Computed values

| Crystal | Symmetry | System | Method | Result |
|---|---|---|---|---|
| ordered CoPt4Zn0.5Cd0.5 | I4/mmm | P = 15 GPa | rev-vdW-DF2 | density of states within about 0.4 eV of the Fermi level 0.827 states/eV per atom; spin polarisation near the Fermi level -23.13 %; largest spin moment on one atom 1.875 μB |
| Fe3GaSi2 | P6/mmm | -1.6% biaxial strain parallel to (0001) | r²SCAN | density of states within about 0.4 eV of the Fermi level 0.329 states/eV per atom; highest zone-centre vibration of the computed cell 462.9 cm⁻¹; largest spin moment on one atom 1.966 μB; energy relative to the unstrained cell 7.990 meV/atom; mean in-plane stress, positive in tension -6.501 GPa |